We ran r²SCAN + Landauer transport on interstitial C at the Σ11 (113)[1-10] symmetric tilt grain boundary in L12 Al3Sc (1.81 solute atoms per nm²) (remark: this method missed its lab check on pure metals' clean boundaries; may not be converged) and found that its solute contribution to the specific grain boundary resistance is 0.25 fΩ m², its resistance-area product is 1.99 fΩ m², its mean electron reflection probability is 53.2 % and its Landauer G/A is 0.2679 ×10¹⁵ S/m². When Cl at the Σ13 (510)[001] symmetric tilt grain boundary in fcc Cu (substituting for Cu, 1.02 solute atoms per nm²) is calculated with PBEsol + Landauer transport (remark: the same calculation in r2SCAN missed its lab check on pure metals' clean boundaries; may not be converged), the solute contribution to the specific grain boundary resistance is 0.132 fΩ m², the resistance-area product is 0.244 fΩ m², the mean electron reflection probability is 21.6 % and the Landauer G/A is 0.8871 ×10¹⁵ S/m².